Calculated properties

| Crystal | Symmetry | Functional | Enthalpy of formation [eV per atom] | experiment |
|---|---|---|---|---|
| MnV2O6 | C2 | r²SCAN | -2.39 | MnV2O6 (C2/m): formation enthalpy -477.9 kcal/mol (298 K, calorimetry) |